ScZnSi [P-6m2, No. 187] / DFT (r2SCAN) / calculated band gap: 0.00 eV
Cd3Be3S5Se [P3m1, No. 156] / DFT (r2SCAN) / mean electron effective mass: 0.27 electron masses
CaTiO2Te [P3m1, No. 156] / SevenNet-0 (machine-learned potential) / lowest optical phonon at the zone centre (negative if imaginary): -62.71 cm⁻¹
stishovite (silica) / DFT-PBE / lattice constant a: 4.249 Å / lattice constant c: 2.704 Å / density: 4.087 g/cm³ / mean distance to the nearest neighbour: 1.782 Å [measured: a = 4.179, c = 2.665 Å (stishovite, 298 K, X-ray diffraction), density = 4.287 g/cm³ (stishovite, calculated from cell)]
WNb2 [P-3m1, No. 164], +0.5% isotropic strain within the (0001) plane / DFT (LDA) / calculated band gap: 0.00 eV
YTiZr2 [P3m1] / MACE-MPA-0 (machine-learned potential) / formation energy: 0.13 eV per atom
HfVO4 [Cmmm, No. 65], under uniaxial strain of +0.75% in the [001] direction / DFT-PBEsol / lattice constant a: 6.504 Å / lattice constant b: 6.576 Å / lattice constant c: 3.103 Å / density: 7.342 g/cm³ / mean distance to the nearest neighbour: 1.951 Å / shortest distance from V to its first shell of neighbours: 1.906 Å
lead metaniobate [R3, No. 146], +1.5% (0001) biaxial strain, out-of-plane dimension fixed / DFT-PBEsol / mean distance to the nearest neighbour: 1.975 Å / shortest distance from Pb to its first shell of neighbours: 2.300 Å / longest distance from Pb to its first shell of neighbours: 3.016 Å